trigonal Al₇Sb₉ [P3m1], no spin | r2SCAN+rVV10 | volume: 29.4 Å³ per atom